DFT results

formula; case; theory; κ_Eckart (highest TS, 100 °C); κ_Eckart (highest TS, 200 °C); κ_Eckart (highest TS, 300 °C); κ_Eckart (highest TS, 400 °C)
the gas-phase reaction Mo(MeCp)(CO)(NO) + SiH3NHSiH3 → MoH(N(SiH3)2)(MeCp)(CO)(NO); "second reactant: a molecular model of an imide bridge; surface modeled: silicon nitride"; ωB97M-V//ωB97X-D3(BJ); 1; 1; 1; 1
gas-phase protolysis SiH(N(CH3)2)3 + HI → SiHI(N(CH3)2)2 + HN(CH3)2; -; ωB97M-V//ωB97X-D3(BJ); 1; 1; 1; 1
ligand redistribution Al(CH3)2Cl(g) + SiH(CH3)3(g) → AlH(CH3)2(g) + SiCl(CH3)3(g); -; ωB97M-V//ωB97X-D3(BJ); 1; 1; 1; 1
gas-phase reaction Mo(MeCp)(CO)(NO) + Si(CH3)(OSiH3)3 → Mo(Si(OSiH3)3)(MeCp)(CH3)(CO)(NO); "second reactant: a molecular model of a methyl; surface modeled: a low-k organosilicate"; ωB97M-V//ωB97X-D3(BJ); 1; 1; 1; 1